Calculated properties

HSE06@PBE run on C5Si4Sn (space group P3m1), under uniaxial strain of +3% in the [11-20] direction finished: computed smallest direct gap = 3.505 eV
PBE+D3(BJ) run on AlGaIn2Sb4 (space group P-4m2) finished: lowest optical phonon at the zone centre (negative if imaginary) = -112.1 cm⁻¹